Calculated properties

Task: estimate the ωB97M-V//ωB97X-D3(BJ) result for the gas-phase dissociation Ta(CH2SiMe3)Cl4⁻ → TaCl4 + CH2SiMe3⁻ (remark: not checked against measurements).
Answer: fragmentation energy at 0 K 4.02 eV

Q: What does HSE06 on r2SCAN geometries give for cubic barium zirconium oxide [Pm-3m, no. 221] (cubic perovskite structure, in tension along [111], other stresses relaxed) (remark: past the first instability in r2SCAN; on a coarse k-mesh that may miss the band edges)?
A: The band gap at the r2SCAN maximum stress is 0.54 eV.

Q: What does rev-vdW-DF2 give for an ordered monolayer of the amine C4H11N (R-NH2 → RNH2*, R = butyl) on adsorbate-free rutile-type SnO2(110) (3.11 molecules per nm², 2 per cell) (remark: this kind of calculation missed its lab check; sensitive to the slab's thickness; such changes were mostly too negative)?
A: The work function change upon coating (vacuum level shift, no band bending) is -2.40 eV.

Q: What does transition-state theory on PBEsol with r2SCAN+rVV10's prefactor give for a single Co adatom at an A step (with a square microfacet) of Ag(111) (remark: the same calculation in r2SCAN+rVV10 missed its lab check on barriers; only a scale, as the barrier is under 3 kT)?
A: The per-path rate constant for adatom hopping on the terrace at 25 °C is 1e+11 s⁻¹, the per-path rate constant for adatom hopping on the terrace at 100 °C is 1.9e+11 s⁻¹, the per-path rate constant for adatom hopping on the terrace at 250 °C is 3.8e+11 s⁻¹ and the per-path rate constant for adatom hopping on the terrace at 400 °C is 5.6e+11 s⁻¹.

Task: estimate the G0W0@ωB97X-D3(BJ)//ωB97X-D3(BJ) result for gaseous BMe(NMe2)2 (name: bis(dimethylamino)(methyl)borane).
Answer: binding energy of occupied level 13 counted down from the HOMO, degenerate levels counted once 16.3 eV and binding energy of occupied level 14 counted down from the HOMO, degenerate levels counted once 17.1 eV

Q: What does HSE06 give for an N vacancy in the near-interface region of Si3N4 on polar-face GaN (0.8 Å into the GaN from interface 2, the N face, (000-1), of GaN against Si3N4, at a site bonded to 3 Ga + 1 Si) (remark: one site in one model; a metastable level; this method missed its lab check)?
A: The E_T,vert(+1→0) − E_V(GaN) is 3.48 eV, the E_relax after vertical transition (+1 → 0) is 0.78 eV, the E_T,vert(0→+1) − E_V(GaN) is 1.86 eV, the E_relax after vertical transition (0 → +1) is 0.84 eV and the 1D configuration coordinate offset ΔQ, charge states +1/0 is 3.3 amu^½ Å.

Task: estimate the r²SCAN result for an In atom (bonded to 4 O and 1 H; to 5 O without the defect; 1.86 Å from the defect) at interstitial H (charge -1; as H on metal; nearest metals Zn at 1.7 Å, In at 1.8 Å, In at 2.6 Å, In at 3.3 Å and Ga at 3.7 Å) in In-Ga-Zn oxide (amorphous, 3:2:1 metal atomic ratio) (remark: not checked against measurements; a learned potential made the glass; usually not the lowest form at this charge; without the cell's charged background, about 0.2 eV higher per unit of positive charge; with the core hole its sign may differ).
Answer: initial-state indium 1s core-electron binding energy minus its mean value in the film without defects 0.11 eV and initial-state In 1s core-level shift (CLS) from the same atom's binding energy in the pristine structure 0.14 eV

Task: estimate the r2SCAN on HSE06 geometries result for a vanadium dopant on a Si site in orthorhombic disilicon dinitride oxide [Cmc2_1, no. 36] (charge -1, spin 1, about C1 symmetry, nucleus: Si with 1 O at 1.63 Å and 3 N at 1.67 to 1.74 Å, 3.0 Å from the atom with the most spin).
Answer: N↑ − N↓ in the atom's Voronoi cell 0.009 electrons

Task: estimate the ωB97M-V/C-PCM//B3LYP-D4 result for the aqueous reaction H14F2Si10 (SMILES F[Si]1(F)[SiH]2[SiH2][SiH]3[SiH2][SiH]([SiH2]2)[SiH2][SiH]1[SiH2]3) + HOCl → HCl + H14F2OSi10 (SMILES F[Si]1(F)O[SiH]2[SiH2][SiH]3[SiH2][SiH]([SiH2]2)[SiH2][SiH]1[SiH2]3) (undissociated molecules at 1 mol/L in pure water, no explicit solvent) (remark: checked against only a few measurements).
Answer: ΔG of reaction (25 °C) -439.2 kJ mol⁻¹

Q: What does r2SCAN+rVV10 give for the band of the Si-O stretch of O bonded to Hf and Si (mixed with the Hf-O stretch of O bonded to Hf and Si; O-C stretch of CH3 bonded to O; one mode per cell) at the reacting site before the step O-Hf(OMe)3* + H2O → O-Hf(OH)(OMe)2* + MeOH (earlier: Hf(OMe)4 monomer binds at O-H and loses OMe as MeOH) on α-cristobalite SiO2(101) with 4.9 single silanols per nm² (1.6 nm² cell) (remark: not checked against measurements)?
A: The absolute IR intensity A per cell (E-field perpendicular to the surface) is 390 km/mol.

Task: estimate the harmonic transition-state theory on optB88-vdW//rev-vdW-DF2 result for the fragmentation of adsorbed CHCCHCC into CHCC and CHC adspecies on Al-terminated NiAl(100) (remark: the same calculation in rev-vdW-DF2 missed its lab check on barriers; the barrier may be too low, as DFT didn't follow the whole path).
Answer: log10 k_f(200 °C) in s⁻¹ -1.7, log10 k_f(300 °C) in s⁻¹ 0.8, log10 k_f(400 °C) in s⁻¹ 2.6 and 300 °C reverse rate constant per site at unit coverages, log10(k/s⁻¹) 0.3

Q: What does DD-r2SCAN + one-dimensional multiphonon theory with HSE06 coupling give for interstitial H in cubic Y2O3 [Ia-3] (net spin 0 μB at charge +1 and 1 μB at charge 0) (remark: one charge is never the lowest (negative U); from an extrapolated curve; near or past the s-wave limit, so it only shows fast capture; such values missed their lab check badly, and real capture can be far faster)?
A: The direct multiphonon electron capture cross-section at room temperature, charge state +1 is 7.7e-13 cm².